Computed values

O6ScSr2Ta [P4/mmm], fixed Sr2FeTaO6 cell; DFT (r2SCAN); average nearest-neighbor distance ⟨d_NN⟩ 2.105 Å; mean Sc-site bond distance (CN = 6) 2.026 Å
CdLaLiP2 [Pmmm], external pressure of 10 GPa; DFT (LDA); DOS near E_F (about ±0.2 eV) 0.209 states/eV per atom
WMoO6 [P21/m], -1% uniaxial strain along [001]; rev-vdW-DF2; atomic volume 12.6 Å³ per atom
Mo [Im-3m]; PET-OMAD-S (machine-learned potential); bulk elastic modulus 259 GPa; vs experiment: bulk modulus 272.5 GPa (300 K)
Pt8Ge3Si5 [Pm], -0.5% biaxial strain in the (001) plane; SevenNet-l3i5 (machine-learned potential); strain energy E_s 0.299 meV atom⁻¹; mean in-plane stress σ_∥ (positive = tensile) -0.594 GPa
C2SiSn [P63mc], uniaxial [11-20] strain of +1.5%, laterally clamped; SevenNet-l3i5 (machine-learned potential); strain energy E_s 2.527 meV atom⁻¹; σ_uniaxial (tensile > 0) 4.021 GPa
GeNa2O3 [Cmc21], external pressure of 20 GPa; DFT (PBEsol); calculated lowest direct bandgap 2.640 eV
S2Se2TaW [P3m1], (0001)-plane biaxial strain: +1.5%, cell clamped out of plane; DFT (LDA); DOS near E_F (about ±0.4 eV) 0.348 states/eV per atom
Pd2Si [Fm-3m]; DFT (PBE) (remark: without LO-TO splitting); top zone-centre optical mode 303 cm-1
Ag3Ga3TaY [P-4m2], biaxially strained by +0.5% in the (110) plane; DFT (r2SCAN); lattice parameter along the a axis 4.339 Å; c 7.859 Å; density 9.007 g cm⁻³; average nearest-neighbor distance ⟨d_NN⟩ 2.845 Å; minimum first-shell distance around Y 3.006 Å; maximum distance from Y to its first-shell neighbors 3.106 Å
BClN2Na4 [P4/mmm]; DFT (PBEsol) (remark: doubtful); c 9.018 Å
In3O6Sc [R-3]; SevenNet-l3i5+D3(BJ) (machine-learned potential); E_form -2.13 eV atom⁻¹
Pt2Si3Ta [Pmc21]; PET-OMat-S (machine-learned potential); E_form -0.59 eV atom⁻¹
paraelectric LiNbO3 [R-3c], external pressure of 16 GPa; GLLB-SC; hole effective mass (harmonic mean over directions) 0.876 m_e
In5PAs4 [I-4m2]; PET-MAD-S 1.6 (machine-learned potential); elastic constant C44 34.12 GPa; Poisson's ratio from the Hill-averaged bulk and shear moduli 0.310; empirical Vickers hardness estimate 3.748 GPa; longitudinal sound velocity v_l (polycrystalline) 4.090 km/s; v_t (polycrystal) 2.145 km/s; Debye temperature from elastic wave velocities 235.7 K
CaF2 [Fm-3m], -1% biaxial strain in the (111) plane; DFT (r2SCAN); total (electronic + ionic) dielectric constant 7.1; vs experiment: unstrained CaF2 (Fm-3m): static permittivity 6.85 (audio frequency)